InO3H3 (P1); r2SCAN+rVV10; net magnetization 0.00 Bohr magnetons per atom
Cd2P2Se6 (R-3); r2SCAN+D4; net magnetization 0.00 Bohr magnetons per atom
Nb2BaCsS6 (Cm); PBEsol; net magnetization 0.00 Bohr magnetons per atom
BiPa3N (Pm-3m); r2SCAN; net magnetization 0.00 Bohr magnetons per atom
Lu4O11P2 (P1); PBE; net magnetization 0.00 Bohr magnetons per atom
Fe4O8H3 (Pm); r2SCAN+U (remark: the magnetic order is undecided); net magnetization 0.00 Bohr magnetons per atom
AcAlF6 (R-3m); HSE06; net magnetization 0.00 Bohr magnetons per atom
ordered FeAs0.5P0.5 (P21/m); r2SCAN; net magnetization 0.00 Bohr magnetons per atom
CoO(OH) (Fdd2); r2SCAN+rVV10; net magnetization 0.00 Bohr magnetons per atom
Lu2LaO4Cl (Cmcm); PBE; net magnetization 0.00 Bohr magnetons per atom
FeLi3H7 (P1); r2SCAN; net magnetization 0.00 Bohr magnetons per atom
Fe2Si2O7 (C2/m); r2SCAN; net magnetization 0.00 Bohr magnetons per atom
Ag2AlCrO4 (R-3m); r2SCAN; net magnetization 0.00 Bohr magnetons per atom
AgTlS (Pnma); optB86b-vdW; net magnetization 0.00 Bohr magnetons per atom
Mo3VTlS8 (R-3m); r2SCAN+rVV10; net magnetization 0.00 Bohr magnetons per atom
Eu2BN2I (R-3m); r2SCAN (remark: the magnetic order is undecided); net magnetization 2.33 Bohr magnetons per atom
LuI3 (P63/mmc); HSE06+D3; net magnetization 0.00 Bohr magnetons per atom
RbBaGdH6 (Cc); r2SCAN; net magnetization 0.00 Bohr magnetons per atom
Au2PbO4 (I41/a); r2SCAN+rVV10; net magnetization 0.00 Bohr magnetons per atom
YMgB8 (Cmmm); r2SCAN; net magnetization 0.00 Bohr magnetons per atom
Na2Ag2Sn (Fdd2); r2SCAN; net magnetization 0.00 Bohr magnetons per atom
PtRb2Te2 (Immm); HSEsol; net magnetization 0.00 Bohr magnetons per atom
In3Cs2Br9 (P-3m1); r2SCAN+rVV10; net magnetization 0.00 Bohr magnetons per atom
PdFeGe2 (P21/m); r2SCAN; net magnetization 0.00 Bohr magnetons per atom
CrYN2 (R-3m); r2SCAN+rVV10; net magnetization 0.00 Bohr magnetons per atom
RuMg2Nd2 (I4/mmm); PBE (remark: 4f moments left out); net magnetization 0.00 Bohr magnetons per atom
Sr2VO(AsO4)2 (Cc); r2SCAN+U (remark: the magnetic order is undecided); net magnetization 0.07 Bohr magnetons per atom
KRaSeF (P4/nmm); HSE06; net magnetization 0.00 Bohr magnetons per atom
TaSe2 (Imm2); PBE; net magnetization 0.00 Bohr magnetons per atom
La2Ba3Sb2Se3 (R3m); r2SCAN+rVV10; net magnetization 0.00 Bohr magnetons per atom
RhAcTe (P213); r2SCAN+rVV10; net magnetization 0.00 Bohr magnetons per atom
Rb4LiTlO4 (I222); r2SCAN; net magnetization 0.00 Bohr magnetons per atom